Computed values

| compound | space group | case | method | remark | result | experiment |
|---|---|---|---|---|---|---|
| SnGeTe2 | Cm | (010) surface, 6.4 Å film | r2SCAN meta-GGA | - | electron affinity (EA) 4.2 eV | - |
| Ga4TeSe3 | P2/m | - | PBE+D3(BJ) | - | V/N 26 Å^3/atom | - |
| MnO | R-3m | - | AM05 | - | highest spin moment of any atom 3.973 μB | ordered moment 4.7 μB (NaCl type, rhombohedrally distorted, for Mn) |
| TlAlPAs (11-20) surface | P3m1 | 12.3 Å slab | PET-OMAD-S (machine-learned potential) | - | E_surf 0.4 J/m2 | - |
| MgSO4 | Cmcm | - | DFT-LDA | - | average electron effective mass 0.51 m₀ | - |
| OsO₂ (osmium dioxide) | P4₂/mnm | N substituting for O (N_O), substituted fraction x = 1/16 | vdW-DF-C09 | doubtful: it includes the strain energy of another functional's geometry | substitutional energy 1.7 eV | - |
| SnBiSbTe₄ | R3m | nanosheet, 2 layers thick | DFT (PBE) | doubtful | electron affinity (EA) 4.3 eV | - |
| CaFI | P63/mmc | - | HSE06@PBE | - | calculated lowest direct bandgap 4.803 eV | - |